Simulation summary

Crystal, Case, Theory, Remark, Result
amorphous InGaZnO4 (a-InGaZnO4), "In atom (neighbours O at 2.07, 2.10, 2.30, 2.34 and 2.61 Å; nearest metal Ga at 3.04 Å; 2.12 Å from the defect) with the most spin in its sphere at an O vacancy holding two H (charge +1; as H2; the missing O was bonded to 2 In and 1 Ga; nearest metals In at 2.1 Å, Ga at 2.3 Å, In at 3.0 Å, Ga at 3.7 Å and Ga at 3.8 Å)", LAK on r2SCAN geometries, a learned potential made the glass; it may ionize in a larger cell; this form is never the stable one in HSE06, net s spin on the atom (in its PAW sphere) 0.207 electrons; net p spin on the atom (in its PAW sphere) 0.090 electrons; net d spin on the atom (in its PAW sphere) -0.008 electrons
amorphous In-Ga-Zn oxide (In:Ga:Zn = 1:4:1), "O atom (neighbours Ga at 1.85 Å (which has 3 O), Ga at 1.85 Å (4 O), Ga at 1.92 Å (5 O); 2.95 Å from the defect) at an O vacancy (charge +1; the missing O was bonded to 1 In and 2 Ga; nearest metals Ga at 1.7 Å, Ga at 2.2 Å, In at 2.5 Å, Ga at 3.1 Å and Ga at 3.4 Å)", r2SCAN, a learned potential made the glass; this form is never the stable one in HSE06, net s spin on the atom (in its PAW sphere) 0.008 electrons; net p spin on the atom (in its PAW sphere) 0.056 electrons